Task: estimate the LDA on r2SCAN+rVV10 geometries result for a Pca2_1 Hf0.5Zr0.5O2 (001) slab in vacuum (6 cation layers) (spontaneous polarization along c, Hf and Zr on alternating atomic planes, positive surface decorated with Cl⁻ and negative surface with H⁺, each at 1 per 26 Å²) (remark: not checked against measurements; rough, as the bare film leaves this phase).
Answer: HCl adsorption energy per pair of charges placed on the faces, relative to the clean slab (negative if exothermic) -1.686 eV

Q: What does PBEsol on r2SCAN+rVV10 geometries give for a substrate-free ZrO2 film 6 cation layers thick, cut parallel to the (010) plane of the antipolar Pbca crystal (2 adsorbed H2O per face per 51 Å² surface unit cell, indices based on a 10.1 × 5.3 × 5.1 Å unit cell) (remark: the same calculation in r2SCAN+rVV10 missed its lab check; the bare film is only metastable)?
A: The integral adsorption energy per H2O, starting from the uncovered film (negative for exothermic uptake) is -1.935 eV.